Crystal & Space group & System & Theory & Remark & Result & experimental value \\
\hline
monoclinic HfO2 & P21/c & interstitial W & HSE06 & a lower state may be missing; spin-orbit coupling matters here, and is left out; less sure for a partly filled d or f shell; the host's gap may be too narrow; this method missed its lab check & E(2+/+) - E_VBM 3.85 eV; E_CBM - E(2+/+) 1.83 eV; E(+/0) - E_VBM 4.44 eV; E_CBM - E(+/0) 1.24 eV & - \\
wurtzite GaN & P63mc, hexagonal & F in an interstitial position, total magnetic moment 0 μB for q = +1 and 1 μB for q = 0 & DD-r2SCAN & one charge is never the lowest (negative U) & E(+/0) - E_VBM 0.77 eV; E_CBM - E(+/0) 2.92 eV & - \\
3C-SiC & F-43m & Zr on C's site & G₀W₀@r2SCAN + r2SCAN relaxation energies & less sure for a partly filled d or f shell; an unsure finite-size correction; not converged with the cell's size; not checked against measurements & E(3+/2+) - E_VBM 0.66 eV & - \\
palladium interstitial embedded in the layer of an unsupported 2H-WSe2 monolayer & - & - & dielectric-dependent range-separated hybrid r2SCAN & the same atoms are lower as another defect; a charge is only barely stable; such values missed their lab check & E(-/2-) - E_VBM 1.97 eV; E_CBM - E(-/2-) 0.61 eV; (-1/-2) transition level referenced to vacuum -3.80 eV & - \\
V_Se + V_Se (adjacent, same plane) in freestanding 1L InSe & - & - & r2SCAN+rVV10+SOC & such values missed their lab check & E(2+/+) - E_VBM -0.20 eV; E_CBM - E(2+/+) 2.25 eV; (+2/+1) transition level referenced to vacuum -6.44 eV; E(+/0) - E_VBM 0.28 eV; E_CBM - E(+/0) 1.77 eV; (+1/0) transition level referenced to vacuum -5.96 eV & - \\
zircon-type O4SiZr & - & substitutional Al impurity at the Zr site & DD-RSH-CAM & this method missed its lab check & E(+/-) - E_VBM 2.11 eV; E_CBM - E(+/-) 5.86 eV & - \\
S vacancy filled by CO in a freestanding 2H-MoS2 monolayer & - & - & r2SCAN+rVV10 & such values missed their lab check & E(+/0) - E_VBM -0.22 eV; E_CBM - E(+/0) 1.99 eV; (+1/0) transition level referenced to vacuum -6.38 eV; E(0/-) - E_VBM 1.19 eV; E_CBM - E(0/-) 0.58 eV; (0/-1) transition level referenced to vacuum -4.97 eV & - \\
diamond cubic Si & Fd-3m, cubic & Hf in an interstitial position, ground-state configuration in each charge state & HSE06 & the spin is unsure & E(+/0) - E_VBM 0.87 eV; pressure dependence of the (+1/0) level above EV, d(ET − EV)/dP -17 meV/GPa; pressure derivative of the (+1/0) level depth below the conduction-band minimum -1 meV/GPa & Si (Fd-3m): defect level below the conduction band = 0.4 eV (single crystal, for Hf, donor, interstitial, DLTS) \\
monoclinic O2Zr & - & substitutional Ge impurity at the Zr site & HSE06 & the host's gap may be too narrow & E(0/2-) - E_VBM 3.77 eV; E_CBM - E(0/2-) 1.50 eV & - \\
alpha-AlF3 & R-3c & interstitial Ti & HSE06 & a lower state may be missing; less sure for a partly filled d or f shell; the host's gap may be too narrow; this method missed its lab check & E(3+/2+) - E_VBM 3.60 eV; E_CBM - E(3+/2+) 6.94 eV; E(2+/+) - E_VBM 7.93 eV; E_CBM - E(2+/+) 2.60 eV; E(+/0) - E_VBM 8.24 eV; E_CBM - E(+/0) 2.30 eV & - \\
N2OSi2 & Cmc21, orthorhombic & substitutional vanadium impurity at the Si site & r2SCAN with HSE06 band edges & less sure for a partly filled d or f shell; a charge may not be stable; the carriers may be the host's own; the host's gap may be too narrow; this method missed its lab check & E(-/2-) - E_VBM 6.43 eV; E_CBM - E(-/2-) 0.18 eV & - \\
gold adatom defect on an unsupported 2H-WS2 monolayer with 4% in-plane biaxial tensile strain & - & - & rev-vdW-DF2 & such values missed their lab check & E(+/0) - E_VBM 0.08 eV; E_CBM - E(+/0) 0.92 eV; (+1/0) transition level referenced to vacuum -5.65 eV & - \\
Al7N8Sc & Cm, monoclinic & substitutional Cl impurity at the N site, chemically ordered alloy, 2a site, 4 Al neighbors, mean bond length 1.94 Å & r2SCAN with HSE06 band edges & not converged with the cell's size; a charge may not be stable; the host's gap may be too narrow & E(0/-) - E_VBM 5.21 eV; E_CBM - E(0/-) 0.14 eV & - \\
h-BN & P63/mmc, hexagonal & Mg in an interstitial position & DD-RSH-CAM & a lower state may be missing; the carriers may be the host's own; this method missed its lab check & E(2+/+) - E_VBM 4.65 eV; E_CBM - E(2+/+) 2.08 eV; E(+/0) - E_VBM 5.15 eV; E_CBM - E(+/0) 1.58 eV & - \\
alpha-quartz O2Si & - & Cr in an interstitial position & r2SCAN with HSE06 band edges & a lower state may be missing; less sure for a partly filled d or f shell; an unsure finite-size correction; the host's gap may be too narrow & E(2+/+) - E_VBM 3.79 eV; E_CBM - E(2+/+) 4.01 eV & - \\
cubic AsB & - & substitutional C impurity at the As site & DD-RSH-CAM + a hydrogenic model with r2SCAN's band mass & this method missed its lab check & E(0/-) - E_VBM 0.07 eV; E_CBM - E(0/-) 1.72 eV & - \\
As2Se3 & C2/m, monoclinic & substitutional P impurity at the As site, Wyckoff letter i, multiplicity 4, bonded to 3 Se, mean bond length 2.47 Å & HSE06 & a charge may not be stable; the carriers may be the host's own; this method missed its lab check & E(2-/4-) - E_VBM 0.94 eV; E_CBM - E(2-/4-) 0.08 eV & - \\
β-Si3N4 & P63/m & S on N's site, on the 2c site with 3 Si neighbours at a mean 1.73 Å & r2SCAN with HSE06 band edges & the host's gap may be too narrow; this method missed its lab check & E(+/-) - E_VBM 3.96 eV; E_CBM - E(+/-) 1.81 eV & - \\
wurtzite AlN & - & substitutional Ni impurity at the Al site & r2SCAN with HSE06 band edges & less sure for a partly filled d or f shell; a charge may not be stable; the host's gap may be too narrow; this method missed its lab check & E(2+/+) - E_VBM 0.08 eV; E_CBM - E(2+/+) 5.52 eV & - \\
interstitial Ca solute atom in hydrogen-containing amorphous silicon nitride (SiN:H, 20% H) & - & average of the lowest-energy sites of the cells & r2SCAN & not checked against measurements; the glass is a bond-switching model; the guest binds to a flaw of the glass in some cells; a charge between them is left out, as it didn't stay on the guest & E(2+/0) - E_VBM 1.68 eV & - \\
interstitial Ga inside the layer of free-standing monolayer GaSe & - & - & r2SCAN+rVV10 & the same atoms are lower as another defect; such values missed their lab check & E(+/0) - E_VBM 1.32 eV; E_CBM - E(+/0) 1.27 eV; (+1/0) transition level referenced to vacuum -4.76 eV; E(0/-) - E_VBM 1.71 eV; E_CBM - E(0/-) 0.88 eV; (0/-1) transition level referenced to vacuum -4.37 eV & - \\
N dopant at the O site of amorphous In-Ga-O with cation ratio In:Ga = 1:1 & - & at an O site originally bonded to Ga at 1.82 Å, In at 2.03 Å, Ga at 2.11 Å & r2SCAN & a learned potential made the glass; not checked against measurements, and a related check on crystals missed; one site in one model; includes a lasting rearrangement of the glass & E(+/-) - E_VBM 1.16 eV & - \\
zinc-blende SiGe & F-43m & vacancy of Ge next to interstitial F, an ordered alloy, net spin 0 μB at charge +1 and 1 μB at charge 0 & DD-r2SCAN & the same atoms are lower as another defect; one charge is never the lowest (negative U) & E(+/0) - E_VBM 0.09 eV; E_CBM - E(+/0) 1.00 eV & - \\
Al7InN8 & Cm, monoclinic & substitutional P impurity at the N site, chemically ordered alloy, 2a site, 4 Al neighbors, mean bond length 1.94 Å & G₀W₀@r2SCAN + r2SCAN relaxation energies & a charge may not be stable; the host's gap may be too narrow; not converged with the cell's size; not checked against measurements & E(2+/+) - E_VBM 0.62 eV & - \\